{"formula": "Cu₂Ga₂TeS₃", "sg": "C2", "case": "(001) surface plane, top layer Cu, then Te, from the bulk band edges", "xc": "r2SCAN meta-GGA", "electron affinity [eV]": 3.94}
{"formula": "cesium lanthanum sulfate", "sg": "P2₁/c", "case": "(101̄) surface plane, top layer half a plane of O, then half a plane of O, half a plane of O, S, half a plane of O, CsLaO, S, O, O, O, O, O, O, S, CsLaO and 2 O, from the bulk band edges", "xc": "HSE06 hybrid DFT", "electron affinity [eV]": 0.95}
{"formula": "Rb₂Cu₂TiS₄", "sg": "P4₂/mcm", "case": "(001) surface plane, top layer half a plane of Rb, then 2 S, from the bulk band edges", "xc": "r2SCAN meta-GGA", "remark": "The ionisation energy lies outside the usual range, so it may be wrong", "electron affinity [eV]": -0.15}
{"formula": "Hf2Ru3Sb2", "sg": "R3m", "case": "(01-12) surface, ending in 2 Sb over 2 Ru, from the bulk band edges", "xc": "HSE06 hybrid DFT", "electron affinity [eV]": 3.52}
{"formula": "Cu₂Mg(PO₄)₂", "sg": "P1", "case": "(100) surface plane, top layer half a plane of Cu, then O, O and Mg, from the bulk band edges", "xc": "HSE06 hybrid DFT", "electron affinity [eV]": 4.28}
{"formula": "Cd₅Te₄S", "sg": "R3m", "case": "(011̄20) surface plane, top layer Cd₅Te₄S, then Cd₅Te₄S, from the bulk band edges", "xc": "r²SCAN+rVV10", "electron affinity [eV]": 4.70}
{"formula": "BaTm₂S₄", "sg": "Pnma", "case": "(101) surface plane, top layer S, then S, Tm, S and S, from the bulk band edges", "xc": "r²SCAN+rVV10", "remark": "4f levels left out", "electron affinity [eV]": 4.38}
{"formula": "danburite (CaSi₂B₂O₈)", "case": "(001) surface plane, top layer CaB₂O₃, then 2 O, from the bulk band edges", "xc": "HSE06 hybrid DFT", "electron affinity [eV]": 0.81}
{"formula": "rhenium dioxide trifluoride", "sg": "P2₁/c", "case": "(104̄) surface plane, top layer OF (out of ReO₂F₂), then ReOF (out of ReO₂F₂) and F, from the bulk band edges", "xc": "HSE06 hybrid DFT", "electron affinity [eV]": 5.10}
{"formula": "Ba₂P₇Br", "sg": "P2₁/m", "case": "(100) surface plane, top layer Ba, then Br, from the bulk band edges", "xc": "r²SCAN+rVV10", "electron affinity [eV]": 2.25}
{"formula": "hafnium tungstate", "sg": "P3̄m1", "case": "(0001) surface plane, top layer O, then W, from the bulk band edges", "xc": "HSE06 hybrid DFT", "electron affinity [eV]": 4.90}
{"formula": "monoclinic copper niobate", "case": "(011) surface plane, top layer O, then O, Nb, O, NbO, 2 O, O and Nb, from the bulk band edges", "xc": "HSE06 hybrid DFT", "electron affinity [eV]": 5.93}
{"formula": "Ag₂CuPSe₄", "sg": "I4̄", "case": "(001) surface plane, top layer Ag (out of AgCu), then 2 Se, from the bulk band edges", "xc": "r2SCAN meta-GGA", "electron affinity [eV]": 4.36}
{"formula": "strontium dodecahydro-closo-dodecaborate", "sg": "P31c", "case": "(112̄0) surface plane, top layer H (out of BH₂), then H (out of BH), H, B (out of BH), H, B, B, BH (out of BH₂) and BH, from the bulk band edges", "xc": "r2SCAN meta-GGA", "electron affinity [eV]": 1.69}
{"formula": "In2(CN2)3", "sg": "R-3c", "case": "(11-20) surface, ending in CN4 over 2 C, from the bulk band edges", "xc": "HSE06 hybrid DFT", "electron affinity [eV]": 4.40}
{"formula": "BaMg₂(BO₃)₂", "sg": "P1̄", "case": "(001) surface plane, top layer MgO, then B, from the bulk band edges", "xc": "r2SCAN meta-GGA", "electron affinity [eV]": 1.10}